Calculated properties

α-cristobalite SiO2(101) with 4.9 single silanols per nm², reaction O-HfCl3* + OH → O-HfCl2(OH)* + Cl (ligand's substitution by a radical; following O-H* + HfCl4 → O-HfCl3* + HCl; the grafted Hf is bonded to one O and one OH of the surface), 1.63 nm² cell by transition-state theory on HSE06-D3(BJ)//r²SCAN+rVV10 (remark: not checked against measurements; a lower path may exist; an electron probably moves on adsorption; the products lie above the transition state; the saddle may be that of another motion; the surface has already gained unpaired spins) => log10 k (s⁻¹) for barrier crossing from the adsorbed state, 100 °C 4.3, log10 k (s⁻¹) for barrier crossing from the adsorbed state, 200 °C 5.9, log10 k (s⁻¹) for barrier crossing from the adsorbed state, 300 °C 7.0, log10 k (s⁻¹) for barrier crossing from the adsorbed state, 400 °C 7.7